First-principles data

With DFT-HSE06, we obtain for Cu1 Si1 Sr1 (I4₁md, No. 109) an enthalpy of formation of -0.29 eV per atom.